Computed values

r2SCAN meta-GGA predicts that CuPt-type In₀.₅Ga₀.₅P (biaxially strained by +1% in the (101̄0) plane) has an elastic strain energy of 2.123 meV/atom and an average in-plane stress (tensile positive) of 1.536 GPa.
r2SCAN meta-GGA predicts that WPt2 (Immm) (-2.25% uniaxial strain along [100]) has a min. optical phonon freq. at Γ (imag. as negative) of 109.4 cm-1.